Simulation summary

Compound & System & Functional & Remark & E$_a$ for desorption of the gaseous product (Arrhenius, 250 °C) [eV] & Base-10 logarithm of the product desorption rate constant in s⁻¹ at 250 °C \\
\hline
α-cristobalite SiO2(101) with 4.9 Cl per nm² & reaction Cl* + BuSH → SBu* + HCl (BuSH = butanethiol), 1.63 nm² cell, gas at 10 Pa & transition-state theory on optB88-vdW//r2SCAN+rVV10 & not checked against measurements & 0.30 & 12.0 \\